Mo at the Σ5 (210)[001] symmetric tilt grain boundary in fcc Cu (one solute atom per 0.86 nm²) was studied in RPBE (remark: the same calculation in r2SCAN missed its lab check), where its segregation energy from a substitutional site in bulk Cu (negative if bound) (most stable site) equals -0.20 eV.